DFT results

formula  case  theory  remark  binding energy offset of the zirconium 3d5/2 photoemission peak from the substrate's own peak [eV]
clean monoclinic ZrO₂(1̄11) surface  surface Zr atom (bonded to 6 O, and to 2 F of the adsorbate; 0.4 Å below the adsorbate-free surface's top heavy atom) beside reacted XeF2 (split into Xe (on Zr) and 2 × F (on Zr)), adsorbate coverage of 0.75 per nm²  HSE06 ΔSCF on r2SCAN+rVV10 geometries  its lab check passed, but had no case like this; other products may be lower; less sure for a transition metal in a compound  0.11